Calculated properties

La6CoGe2S14 in P3 by DFT (r2SCAN) -> net magnetic moment μ 0.13 μ_B/atom
rhombohedral TaCo2Ni in R-3m by DFT (r2SCAN) -> net magnetic moment μ 0.24 μ_B/atom
triclinic Co(H3PO4)2(H2PO4)2 in P-1 by r2SCAN+U+rVV10 -> net magnetic moment μ 0.10 μ_B/atom
triclinic C9H6FeO8 in P-1 by r2SCAN+rVV10 -> net magnetic moment μ 0.00 μ_B/atom
Mg2CoRuP2 in Ibam by DFT (r2SCAN) -> net magnetic moment μ 0.00 μ_B/atom
monoclinic Li3Rh2PuS6 in C2/m by DFT (r2SCAN) -> net magnetic moment μ 0.00 μ_B/atom
Sc4Bi3 in I-43d by r2SCAN+rVV10 -> net magnetic moment μ 0.43 μ_B/atom
Rh2VGa in P4/mmm by DFT (r2SCAN) -> net magnetic moment μ 0.00 μ_B/atom
Sr2PuHfO6 in C2/m by r2SCAN+U -> net magnetic moment μ 0.40 μ_B/atom
hexagonal Ti6CuBi2 in P-62m by DFT (r2SCAN) -> net magnetic moment μ 0.00 μ_B/atom
monoclinic Mn3Ti(PO4)4 in Pm by r2SCAN+U -> net magnetic moment μ 0.21 μ_B/atom
monoclinic LaTiSi2O7 in C2 by r2SCAN+U -> net magnetic moment μ 0.09 μ_B/atom